Computed values

When the (321) surface of Hf2Ge (I4/mcm) is calculated with PBEsol, the surface energy σ is 2.3 J/m².